DFT results

| Crystal | Space group | Case | Functional | Remark | Surface energy [J/m2] |
|---|---|---|---|---|---|
| trigonal trifluoramine | #147 | (11$\bar{2}$2)-oriented surface | r2SCAN+rVV10 | perhaps lowered by a distortion | 0.07 |